Simulation summary

hydroxylated hexagonal La2O3(0001) surface at a coverage of 10.0 OH nm⁻², O atom (bonded to Mo) of intact adsorbed MoO2Cl2, surface coverage 0.83 nm⁻² by r²SCAN ΔSCF on r²SCAN+rVV10 geometries (remark: its lab check passed, but had no case like this; one of several forms of this termination; the surface is metastable, as it has a lower form; partly dissociated, with a bond stretched by over 18%; the substrate's O line converged slowly; a bond of the surface opens) → O 1s CLS in the initial-state approximation, relative to the substrate peak 2.14 eV